Simulation summary

Compound  Symmetry  Theory  Atomic volume [Å3/atom]
Ga5N2As3  R3m  PET-OMat-S (machine-learned potential)  18.7
L12 PtCu3  -  r²SCAN  12.5